Computed values

BH3* → BH2* + H* on Mo(321) precovered with 3.6 N(CH3)2/nm² (1.11 nm² cell) was studied in harmonic transition-state theory on optB88-vdW//rev-vdW-DF2 (remark: the same calculation in rev-vdW-DF2 missed its lab check on clean surfaces' barriers; the layer rearranges into a higher form than its reference, and a lower one may exist), where its log10 of the backward rate constant in s⁻¹ (300 °C, per site at unit coverages) equals 7.9. the dissociation of adsorbed HCOOH to adsorbed HCO and OH on the Ru(0001) surface with CH3 preadsorbed at a coverage of 5.9 nm⁻² (1.02 nm² cell) was studied in harmonic transition-state theory on RPBE//rev-vdW-DF2 (remark: an adsorbed state may be short-lived), where its log10 of the backward rate constant in s⁻¹ (300 °C, per site at unit coverages) equals 5.1.